First-principles data

We ran TASK on a single oxygen vacancy near the interface between (100)-oriented orthorhombic HfO2 and the amorphous SiO2 beneath it (0.7 Å into the orthorhombic HfO2 from interface 1, at a site bonded to 2 Hf) (remark: one site in one model; the same calculation in HSE06 missed its lab check) and found that its (+1/0) charge transition level above the VBM of orthorhombic HfO2 is 4.51 eV.

We ran DFT-HSE06 on a single oxygen vacancy near the interface between (100)-oriented orthorhombic HfO2 and the amorphous Al2O3 beneath it (5.1 Å into the amorphous Al2O3 from interface 2, at a site bonded to 3 Al) (remark: one site in one model; a metastable level; a lower structure may be missing; this method missed its lab check) and found that its (+2/+1) charge transition level above the VBM of orthorhombic HfO2 is 3.42 eV, its E_CBM(orthorhombic HfO2) − ε(+2/+1) is 2.61 eV, its (+2/+1) charge transition level above the VBM of amorphous Al2O3 is 3.06 eV and its E_CBM(a-Al2O3) − ε(+2/+1) is 2.38 eV.